First-principles data

fluorinated wurtzite ZnO(10-10), with 11.9 F per nm², surface Zn atom (bonded to 3 F and O, and to Cl of the adsorbate; 1.4 Å below the adsorbate-free surface's top heavy atom) beside reacted SiH2Cl2 (split into ClFH2Si (with F from the slab, with no bond to the surface) and Cl (on Zn)), coverage 0.75 per nm² / r²SCAN ΔSCF on r²SCAN+rVV10 geometries (remark: its lab check passed, but had no case like this; the surface is metastable, as it has a lower form; other products may be lower) / Zn 2p3/2 binding energy shift relative to the substrate peak 0.86 eV / Zn 2p3/2 initial-state shift vs. the substrate line 0.20 eV / final-state relaxation term in BE(Zn 2p3/2) − BE(substrate Zn 2p3/2) 0.66 eV